First-principles data

r2SCAN meta-GGA run on Sr3CrN3 [P6_3/m], (0001) face, 7.8 Å thick film (remark: doubtful: a reported test of magnetic order or of stability may not show what is said of it) finished: work function = 2.5 eV